{"formula": "EuIr3B2", "sg": "P6/mmm", "xc": "AM05+U", "net magnetic moment μ [μ_B/atom]": 1.16}